cubic Y3PbC (Pm-3m, No. 221), -0.8% biaxial strain in the (110) plane
functional: GGA-PBEsol
density of states within about 0.2 eV of the Fermi level: 0.439 states/eV per atom
energy relative to the unstrained cell: 1.804 meV/atom
mean in-plane stress, positive in tension: -1.545 GPa

rhombohedral RbLaS2 (R-3m, No. 166)
functional: PET-OMAD-S (machine-learned potential)
shear modulus (Hill average): 18.01 GPa
Young's modulus (Hill average): 45.64 GPa
elastic constant C11: 62.92 GPa
elastic constant C12: 25.86 GPa
elastic constant C13: 15.93 GPa
elastic constant C33: 55.26 GPa

RuN3O3I (P63mc)
functional: HSE06+D3
calculated smallest direct gap: 1.920 eV

tetragonal MnIr7 (I4/mmm, No. 139)
functional: r²SCAN
net magnetic moment: 0.00 μB/atom

monoclinic AgZnSbSe2 (P21/m, No. 11)
functional: GGA-PBEsol
mean distance from the Zn site to its 5 nearest neighbours: 2.833 Å

U3Si (I4/mcm)
functional: r²SCAN
lattice constant a: 5.957 Å
lattice constant c: 8.534 Å
density: 16.28 g/cm³
mean distance to the nearest neighbour: 2.861 Å
measured: a = 6.033, c = 8.691 Å (tetragonal, X-ray diffraction), density = 15.6 g/cm³

cubic LiPd2In (Fm-3m, No. 225)
functional: GGA-PBEsol
density of states within about 0.2 eV of the Fermi level: 0.423 states/eV per atom
mean Fermi velocity: 7.318 10⁵ m/s
elastic constant C11: 111.6 GPa
elastic constant C12: 122.6 GPa
elastic constant C44: 57.45 GPa

nickeline (NiAs), +1.5% biaxial strain in the (0001) plane
functional: GGA-PBEsol
calculated band gap: 0.00 eV
measured: unstrained NiAs (niccolite, P63/mmc): band gap = 0 eV (metallic, no gap)